Simulation summary

| crystal | space group | functional | E_mix (ref. GaP and AlP, both F4̄3m) [meV atom⁻¹] |
|---|---|---|---|
| tetragonal aluminum gallium phosphide AlGaP₂ | P4̄m2, #115 | GFN1-xTB (tight binding) | -46.24 |